Calculated properties

With r2SCAN+U, we obtain for MoP2O7 (#5) a bulk modulus of 128 GPa.
With r2SCAN meta-GGA, we obtain for CsPdBr3 (#221) a bulk modulus of 40 GPa.
With r2SCAN meta-GGA, we obtain for Ni2TeSe3 (P21) (no spin) a bulk modulus of 87 GPa.
Calculations on Ni2BO4 (#227) with r2SCAN meta-GGA yield a bulk modulus of 261 GPa.